DFT results

Be4La2YScO10 in P1 by PBEsol => enthalpy of mixing ΔH_mix from the Cc end members Be2LaYO5 and Be2LaScO5 10.39 meV per atom